{"formula": "Ba2LaFe3O9", "sg": "#164", "xc": "r2SCAN+U", "nearest neighbours (Fe–O) [Å]": 1.93, "nearest neighbours (La–O) [Å]": 2.69, "nearest neighbours (Ba–O) [Å]": 2.79}
{"formula": "pentahydrite (MgSO4·5H2O)", "xc": "r2SCAN+rVV10", "volume [Å³ per atom]": 8.3}
{"formula": "MgGaCrS4", "sg": "Imma", "xc": "r²SCAN", "mean spins with what they induce (Cr) [μB]": 3}
{"formula": "VRh6Zn5", "sg": "#65", "xc": "r²SCAN", "interband ε2 (3 eV)": 18, "interband ε2 (5 eV)": 6.0}
{"formula": "CaY2Ag", "sg": "#99", "xc": "r²SCAN", "plasma frequency [eV]": 2.68, "rms Fermi velocity [×10⁵ m/s]": 4.04, "resistivity times mean free path [×10⁻¹⁶ Ω m²]": 30.8, "lowest plasma frequency [eV]": 1.32, "highest plasma frequency [eV]": 3.14, "resistivity times mean free path along best axis [×10⁻¹⁶ Ω m²]": 23.1}
{"formula": "Y5Zn2Al", "sg": "#140", "xc": "r²SCAN", "electrons per atom (filled shells, Y 4d)": 2.2, "band centre from the Fermi level (filled shells, Y 4d) [eV]": -1.26, "electrons per atom (filled shells, Zn 3d)": 9.9, "band centre from the Fermi level (filled shells, Zn 3d) [eV]": -7.09, "electrons per atom (filled shells, Al 3p)": 2.7, "band centre from the Fermi level (filled shells, Al 3p) [eV]": -1.37}
{"formula": "Pd2CuAu3", "sg": "#65", "xc": "r²SCAN", "permittivity at 633 nm (ε1)": -8.3, "permittivity at 633 nm (ε2)": 15}
{"formula": "Ni3IrGe4", "sg": "#6", "xc": "r²SCAN", "elastic constant (C44) [GPa]": 83.4, "elastic constant (C55) [GPa]": 115, "elastic constant (C66) [GPa]": 111, "elastic constant (C15) [GPa]": 3.1, "elastic constant (C25) [GPa]": 4.1, "elastic constant (C35) [GPa]": 2.0}
{"formula": "Mg5Pd4Cu", "sg": "#123", "xc": "r²SCAN", "remark": "elastically unstable", "density [g/cm³]": 6.50}
{"formula": "Sc5Ti", "sg": "#65", "xc": "r²SCAN", "nearest neighbours (Sc–Sc) [Å]": 3.15, "nearest neighbours (Sc–Ti) [Å]": 3.15}
{"formula": "Na4CdGe2Se6", "sg": "C2", "xc": "r2SCAN shifted to the HSE06 gap", "onset of direct absorption at 1 per μm [eV]": 2.93, "computed onset above band gap [eV]": 0.05, "onset of direct absorption at 10 per μm [eV]": 3.23, "direct absorption at 589 nm [per μm]": 0.00, "efficiency of an ideal solar cell 0.5 μm thick by direct absorption [%]": 5.4}
{"formula": "K2AgSnF8", "sg": "P-1", "xc": "r2SCAN shifted to the HSE06 gap", "onset of direct absorption at 1 per μm [eV]": 3.05, "computed onset above band gap [eV]": 0.03, "onset of direct absorption at 10 per μm [eV]": 5.09, "direct absorption at 589 nm [per μm]": 0.00, "efficiency of an ideal solar cell 0.5 μm thick by direct absorption [%]": 0.8}